DFT results

compound; space group; functional; maximum long-time d-shell magnetic moment in the paramagnetic phase [Bohr magnetons]; max. d-shell μ_inst [Bohr magnetons]; quasiparticle mass renormalisation
CoV2S6; C2/m, monoclinic; PBEsol+DMFT; 0.371; 1.794; 1.323